DFT results

[ωB97M-V/SMD//B3LYP-D4] two-HF pathway for Si–N cleavage of the silicon nitride model cluster Si(OH)3-N(SiH3)2 in water, explicit solvation by 3 extra waters, 1 molar etchant in preassociated form, associative channel (remark: this method missed its lab check; ωB97M-V's Si-N barriers are far below those from measured etch rates): largest free energy barrier at 25 °C measured from the reactants or any preceding minimum = 62.8 kJ/mol, base-10 logarithm of the per-bond Eyring rate in s⁻¹ at 25 °C and a pre-associated etchant concentration of 1 mol L⁻¹ = 1.8
[r²SCAN-D4/SMD//B3LYP-D4] reaction of the SiO2 model cluster Si(OSiH3)(OH)2-OSiH3 with OH⁻ and N(CH3)4⁺ in water that breaks the Si–O bond, explicit solvation by 3 extra waters, 1 molar etchant in preassociated form, associative channel (remark: this method missed its lab check): largest free energy barrier at 25 °C measured from the reactants or any preceding minimum = 57.8 kJ/mol, base-10 logarithm of the per-bond Eyring rate in s⁻¹ at 25 °C and a pre-associated etchant concentration of 1 mol L⁻¹ = 2.7
[r²SCAN-D4/SMD//B3LYP-D4] the aqueous cleavage of the Si-O bond of SiF3-OSi(NH2)3 (a cluster model of silicon oxynitride) by HF, 3 further explicit waters, etchant at 1 mol/L, associative path (remark: this method missed its lab check): ΔG‡(25 °C, largest rise from reactants or any earlier minimum, incl. off-path) = 33.2 kJ/mol, decadic logarithm of the Eyring–Polanyi rate per bond in s⁻¹ at 25 °C with etchant at 1 mol dm⁻³ = 7.0
[PBE0-D3(BJ)/SMD//B3LYP-D4] the aqueous cleavage of the Ga-N bond of GaCl2(H2O)-NH2 (a cluster model of GaN) by water, 3 further explicit waters, in pure water, hydrolysis (remark: this method missed its lab check; the metal has fewer neighbors than in many solids, so may react far more easily than its film; the metal may hold too few waters; ωB97M-V's barriers on metals are below measured ones): largest free energy barrier at 25 °C measured from the reactants or any preceding minimum = 50.3 kJ/mol, log10(k_Eyring/s⁻¹) per bond at 25 °C in pure water = 4.0
[LC-ωPBE-D3(BJ)/SMD//B3LYP-D4] Si–N bond cleavage by aqueous OH⁻ in the silicon nitride cluster model Si(NHSiH3)(NH2)2-NHSiH3, 3 additional explicit waters, etchant concentration 1 mol/L, associative mechanism, alternative to the lowest-energy path located (remark: this method missed its lab check; ωB97M-V's Si-N barriers are far below those from measured etch rates): largest free energy barrier at 25 °C measured from the reactants or any preceding minimum = 62.9 kJ/mol
[r²SCAN-D4/SMD//B3LYP-D4] aqueous cleavage of the Sn-O bond of Sn(OH)3-OSi(OH)3 (a cluster model of a silicate of Sn) by acid hydrolysis with H3O⁺, 3 additional explicit water molecules, 1 M etchant, hydrolysis (remark: this method missed its lab check; the metal has fewer neighbors than in many solids, so may react far more easily than its film; the metal may hold too few waters; ωB97M-V's barriers on metals are below measured ones; forms with a further bridge, which can be much lower, were left out): largest free energy barrier at 25 °C measured from the reactants or any preceding minimum = 44.9 kJ/mol, decadic logarithm of the Eyring–Polanyi rate per bond in s⁻¹ at 25 °C with etchant at 1 mol dm⁻³ = 4.9
[ωB97M-V/SMD//B3LYP-D4] the aqueous cleavage of the Si-N bond of Si(NHSiH3)2(NH2)-NH2 (a cluster model of silicon nitride) by acid hydrolysis with H3O⁺, 3 further explicit waters, etchant at 1 mol/L, an alternative to the lowest path found, associative path (remark: this method missed its lab check; ωB97M-V's Si-N barriers are far below those from measured etch rates): largest free energy barrier at 25 °C measured from the reactants or any preceding minimum = 21.2 kJ/mol
[r²SCAN-D4/SMD//B3LYP-D4] H3PO4-mediated Si–N bond cleavage in the Si(NH2)F2-NHSiH3 cluster model of SiN_x in water, 3 additional explicit waters, etchant concentration 1 mol/L, associative mechanism, alternative to the lowest-energy path located (remark: this method missed its lab check; the vibrations don't confirm a saddle; ωB97M-V's Si-N barriers are far below those from measured etch rates): largest free energy barrier at 25 °C measured from the reactants or any preceding minimum = 39.3 kJ/mol
[ωB97M-V/C-PCM//B3LYP-D4] HF-induced Si–O bond rupture in aqueous solution for the borosilicate glass model Si(OH)3-OB(OH)2, explicit solvation by 3 further H2O, 1 mol dm⁻³ etchant, by an associative mechanism (remark: this method missed its lab check): largest free energy barrier at 25 °C measured from the reactants or any preceding minimum = 66.5 kJ/mol, decadic logarithm of the Eyring–Polanyi rate per bond in s⁻¹ at 25 °C with etchant at 1 mol dm⁻³ = 1.1
[ωB97M-V/C-PCM//B3LYP-D4] water attack on a Si(OH)3-CH(SiH3)2 cluster representing SiC or SiCO with Si–C bond rupture in aqueous medium, 3 additional explicit water molecules, pure water, associative mechanism (remark: this method missed its lab check): largest free energy barrier at 25 °C measured from the reactants or any preceding minimum = 166.2 kJ/mol, log10(k_Eyring/s⁻¹) per bond at 25 °C in pure water = -16.3
[PBE0-D3(BJ)/SMD//B3LYP-D4] splitting of the silicon–hydrogen bond of Si(GeH3)(OH)2–H (a cluster mimicking SiGe) by the HF2⁻ anion in water, explicit solvation by 3 further H2O, 1 mol dm⁻³ etchant, by an associative mechanism (remark: this method missed its lab check): largest free energy barrier at 25 °C measured from the reactants or any preceding minimum = 54.0 kJ/mol, decadic logarithm of the Eyring–Polanyi rate per bond in s⁻¹ at 25 °C with etchant at 1 mol dm⁻³ = 3.3
[ωB97M-V/SMD//B3LYP-D4] solution-phase oxidation by HO2⁻ of the Si–Ge linkage in SiH(GeH3)(OH)–GeH3 (a cluster mimicking SiGe, with water as solvent), extra explicit H2O: 3, etchant: 1 mol/L, reaction type: multistep oxidation (remark: this method missed its lab check; ωB97M-V's barriers for Ge and SiGe are far above those from measured etch rates): largest free energy barrier at 25 °C measured from the reactants or any preceding minimum = 32.7 kJ/mol, decadic logarithm of the Eyring–Polanyi rate per bond in s⁻¹ at 25 °C with etchant at 1 mol dm⁻³ = 7.1, log10 of the dilute-limit bimolecular TST rate constant per bond in M⁻¹ s⁻¹ at 25 °C = 9.5